DFT results

formula; symmetry; system; functional; remark; result
Ti3MoC3N(11-20) slab; R3m, No. 160; 6.0-Å-thick slab; r2SCAN meta-GGA; -; WF 3.77 eV
Fe5Rh(100) slab; C2/m, No. 12; 4.3-Å-thick slab; r2SCAN+rVV10; -; "near-Fermi-level density of states (DOS, window half-width ≈ 0.2 eV) 0.908 states/eV per atom; degree of spin polarisation around E_F -71.63 %; largest single-site spin moment (m_max) 3.269 Bohr magnetons"
BaUSi2O8; Cmcm; Sb substituting for Si, 1 in 4; DSH; -; "calculated energy of the lowest unoccupied state relative to the highest occupied state 3.647 eV; net spin magnetisation per cell 1 Bohr magnetons; largest single-site spin moment (m_max) 0.317 Bohr magnetons"
Ba2CdP2(100) slab; Cmc21, No. 36; 4.4-Å-thick slab; HSE06 hybrid DFT; -; calculated E_gap 1.52 eV
Nb2WReSe8; Pmm2, No. 25; neutral Se vacancy defect (VSe) (site 3 of 4), 24-atom supercell, referenced to the pure elements; rVV10; -; formation enthalpy 2.78 eV
Zr4Ta2NiGe2; Amm2; -; OFR2; doubtful: it includes the strain energy of another functional's geometry; E_form -0.42 eV atom⁻¹
SrRuSn3; I4mm, No. 107; Pb-for-Sn substitution (PbSn) (6-fold site), 1/15 substitution; r2SCAN meta-GGA; -; substitution energy 0.35 eV
RbNa2Bi; Fm-3m, No. 225; -; HSE06 hybrid DFT; -; calculated minimum direct band gap 0.394 eV
Cu7Zn2; -; (10-10) film, about 12 Å thick, with Ni for the outermost Cu; rev-vdW-DF2; -; near-Fermi-level density of states (DOS, window half-width ≈ 0.2 eV) 0.420 states/eV per atom
Mo3VTe8; P-6m2, No. 187; neutral Te vacancy defect (Va_Te) (site 3 of 4), 36-atom supercell, referenced to the pure elements; DFT-LDA; doubtful: it includes the strain energy of another functional's geometry; formation enthalpy 2.24 eV
Au5SiSb; P4/mmm, No. 123; neutral Sb self-interstitial (Sb_i), 28-atom simulation cell; WC; -; near-Fermi-level density of states (DOS, window half-width ≈ 0.4 eV) 0.313 states/eV per atom
hexagonal gallium phosphide; -; Li-for-Ga substitution (LiGa), 1/18 substitution; r2SCAN meta-GGA; doubtful; substitution energy 1.96 eV